| Crystal | Space group | Functional | D(E) averaged from about 0.4 eV below to about 0.4 eV above E<sub>F</sub> [states/eV per atom] |
|---|---|---|---|
| Sc<sub>4</sub>SnC<sub>2</sub>Sb | #187 | r2SCAN meta-GGA | 0.306 |